We ran PBEsol at r2SCAN's lattice on C on O's site next to C on O's site in HfO2 (space group Pca21) (charge +2, at a 4-fold site of O, C1 symmetry) and found that its bond length r(C–C) in the defect center is 1.267 Å.